Simulation summary

| Crystal | System | Functional | Remark | Result |
|---|---|---|---|---|
| Si(100)-(2×1), with one OH and one H on each dimer, and every OH on the same side of the row | C atom (bonded to 3 H and C; one of 3 alike) of intact adsorbed AlEt3, coverage 0.85 per nm² | r2SCAN+rVV10 | - | bond length C-H 1.09 Å; bond length C-C 1.54 Å; height above the adsorbate-free surface's top heavy atom 2.4 Å |
| Ge | carbon-hydrogen pair (C_Ge–H_i), experimental lattice constants, q = -1, C_3v point group | r2SCAN | - | bond length C-H (at the defect, 64-site cell, one k-point) 1.105 Å; net spin moment 0 μB |
| amorphous SiO2 with 4.1 OH groups/nm² | C atom (in C2H6NSi; bonded to 2 H, N and Si) of the adsorbed product of the step O-SiH(NMe2)2* → O-SiH(NMeCH2)* + HNMe2 (earlier: SiH(NMe2)3 binds at O-H and loses NMe2 as HNMe2), surface coverage 0.69 nm⁻² | r2SCAN+rVV10 | one small patch, and a learned potential made the glass; the surface is metastable, as it has a lower form; the product may have lower forms | bond length C-H 1.09 Å; bond length C-N 1.54 Å; bond length C-Si 1.81 Å; height above the adsorbate-free surface's top heavy atom 1.5 Å |
| (-111)-oriented monoclinic HfO2 after surface hydroxylation (2.3 × 10¹⁴ terminal and 2.3 × 10¹⁴ bridging OH groups/cm²) | C atom (in C7H9Ru; bonded to 3 H and C) of the adsorbed product of the step O-H* + Ru(EtCp)(dmpd) → O-Ru(EtCp)* + Hdmpd (dmpd = 2,4-dimethylpentadienyl), surface coverage 0.76 nm⁻² | r2SCAN+rVV10 | the product may have lower forms | bond length C-H 1.09 Å; bond length C-C 1.52 Å; height above the adsorbate-free surface's top heavy atom 1.7 Å |
| Mo(110), with half a layer of O in threefold hollows (2×1) | C atom (bonded to 3 H and N; one of 4 alike) of intact adsorbed SiMe2(NMe2)2, coverage 0.89 per nm² | r2SCAN+rVV10 | - | bond length C-H 1.09 Å; bond length C-N 1.48 Å; height above the adsorbate-free surface's top heavy atom 1.8 Å |
| hydroxylated anatase TiO2(001), with 4.7 terminal OH per nm² | C atom (in C2H6In; bonded to 3 H and In; one of 2 alike) of the adsorbed product of the step O-H* + InMe3 → O-InMe2* + CH4, coverage 0.78 per nm² | r2SCAN+rVV10 | the real surface's full reconstruction is left out; the product may have lower forms | bond length C-H 1.09 Å; bond length C-In 2.14 Å; height above the adsorbate-free surface's top heavy atom 2.3 Å |
| 0.25 ML O(hcp)/Ru(0001)-(2×2) | C atom (bonded to 2 H, C and Ru; one of 2 alike) of intact adsorbed tricarbonyl(2,3-dimethylbutadiene)ruthenium, surface coverage 0.99 nm⁻² | r2SCAN+rVV10 | at best metastable, as a reacted form is lower | bond length C-H 1.08 Å; bond length C-C 1.43 Å; bond length C-Ru 2.20 Å; height above the adsorbate-free surface's top heavy atom 2.9 Å |
| gaseous tetrakis(ethylmethylamido)tin (Sn(NEtMe)4) | C atom (bonded to 3 H and C; one of 4 alike), single molecule in vacuum | r2SCAN+rVV10 | - | bond length C-H 1.09 Å; bond length C-C 1.52 Å |
| bare CoSi2(111) slab whose topmost trilayer is Si–Co–Si | C atom (bonded to 3 H and C; one of 4 alike) of intact adsorbed Zr(NEtMe)4, surface coverage 0.91 nm⁻² | r2SCAN+rVV10 | - | bond length C-H 1.09 Å; bond length C-C 1.52 Å; height above the adsorbate-free surface's top heavy atom 3.1 Å |
| RuAl(110) (clean surface) | C atom (bonded to 3 H and C; one of 4 alike) of intact adsorbed SiH3(NiPr2), surface coverage 1.00 nm⁻² | r2SCAN+rVV10 | at best metastable, as a reacted form is lower | bond length C-H 1.09 Å; bond length C-C 1.53 Å; height above the adsorbate-free surface's top heavy atom 4.0 Å |
| amorphous InGaZnO4 with 6.9 OH groups/nm² | C atom (bonded to 3 H and O) of intact adsorbed MeOH, surface coverage 0.86 nm⁻² | r2SCAN+rVV10 | one small patch, and a learned potential made the glass; the surface is metastable, as it has a lower form; at best metastable, as a reacted form is lower | bond length C-H 1.09 Å; bond length C-O 1.43 Å; height above the adsorbate-free surface's top heavy atom 0.4 Å |
| bare Si0.5Ge0.5(100), with buckled dimers (p(2×2)) | C atom (bonded to H and 2 C) of intact adsorbed hexafluoroacetylacetone (enol), coverage 0.82 per nm² | r2SCAN+rVV10 | one random arrangement of the alloy | bond length C-H 1.08 Å; shortest bond length C-C 1.34 Å; longest bond length C-C 1.49 Å; height above the adsorbate-free surface's top heavy atom 2.2 Å |
| bare W(110) surface | C atom (in C10H9ClHf; bonded to H, 2 C and Hf; one of 7 alike) of reacted HfCp2Cl2 (split into C10H9ClHf (on W), H (on W) and Cl (on W)), surface coverage 0.88 nm⁻² | r2SCAN+rVV10 | other products may be lower | bond length C-H 1.08 Å; shortest bond length C-C 1.41 Å; longest bond length C-C 1.42 Å; bond length C-Hf 2.55 Å; height above the adsorbate-free surface's top heavy atom 4.5 Å |
| amorphous Al2O3 with 7.2 OH per nm² | C atom (in C3H9Si; bonded to 3 H and Si; one of 3 alike) of reacted SiMe3Cl (split into C3H9Si (on O) and Cl (with no bond to the surface)), coverage 0.90 per nm² | r2SCAN+rVV10 | one small patch, and a learned potential made the glass; the surface is metastable, as it has a lower form; other products may be lower | bond length C-H 1.09 Å; bond length C-Si 1.87 Å; height above the adsorbate-free surface's top heavy atom 1.9 Å |
| bare Rh(111) surface | C atom (in CH3Ga; bonded to 3 H and Ga) of reacted GaMe3 (split into CH3Ga (on Rh) and 2 × CH3 (on Rh)), surface coverage 1.01 nm⁻² | r2SCAN+rVV10 | other products may be lower | bond length C-H 1.09 Å; bond length C-Ga 1.95 Å; height above the adsorbate-free surface's top heavy atom 3.9 Å |
| gaseous N,N'-diisopropyl-N'',N''-dimethylguanidine (Hguan) | C atom (bonded to H, N and 2 C; C-N 1.45 Å, C-C 1.52 to 1.53 Å), single molecule in vacuum | r2SCAN+rVV10 | - | bond length C-H 1.11 Å |